{"compound": "Ba2IrCu", "space_group": "R3m", "system": "-1.5% biaxial strain parallel to (0001)", "method": "r2SCAN meta-GGA", "a [Å]": 4.323, "c [Å]": 25.58, "density ρ [g/cm³]": 6.382, "mean nearest-neighbour distance [Å]": 2.864, "shortest bond length from Cu to its first coordination sphere [Å]": 2.496, "distance from Cu to its farthest first-shell neighbor [Å]": 2.496}
{"compound": "Mg3Hf3NiPd5", "space_group": "Cmm2", "method": "r2SCAN meta-GGA", "a [Å]": 4.584, "length of lattice vector b [Å]": 13.77, "c [Å]": 6.486, "density ρ [g/cm³]": 9.729, "mean nearest-neighbour distance [Å]": 2.744, "shortest bond length from Mg to its first coordination sphere [Å]": 2.803}